Computed values

crystal	space group	system	functional	work function [eV]
Ca1 Cu3 Si3 Y2 (0001) surface	P-6m2	-	r²SCAN	1.80
Pa (protactinium)	Fm-3m	(211) surface plane	r²SCAN	3.37
Ba1 Ge2 H1 (11-20) surface	P3m1	-	r2SCAN+rVV10	3.21
Al1 Li1 Re1 (001) surface	P4/nmm	-	r2SCAN+rVV10	3.16
C16 Zr<sub>2</sub>Ni (101) surface	I4/mcm	spin polarization neglected	r²SCAN	3.51
K2 O10 Sr2 Ta3 (001) surface	I4/mmm	-	r²SCAN	1.71
Al1 Ge2 Pt1 Th1 (100) surface	I4mm	-	r2SCAN+rVV10	4.06
Ge3 Ni1 Tm1 (100) surface	Cmmm	spin polarization neglected	r²SCAN	4.34